Q: What does r²SCAN+rVV10 give for RuO4 adsorbed on a full inhibitor layer of butanoic acid (bound by nPrCOOH + OH* → C4H7O2* + H2O; 3.4 per nm²) on a-SiO2 with an OH site density of 4.1 sites/nm² (supercell area of 1.45 nm²) (remark: one patch of a glass that a learned potential made; the slab has a lower form)?
A: The closest Ru···O contact, Ru of the molecule to O of an inhibitor is 2.93 Å, the z(Ru, precursor) − z(top heavy atom, undisturbed layer) is -1.9 Å and the net molecular charge in the adsorbed state (Bader partitioning) is -0.04 e.